Simulation summary

Q: What does rev-vdW-DF2 give for HI adsorbed on Mo(110) precovered with 3.6 PF3 per nm² (1.12 nm² cell)?
A: The shortest bond from adsorbate I to surface Mo is 2.84 Å and the I-H bond length within the adsorbate is 1.69 Å.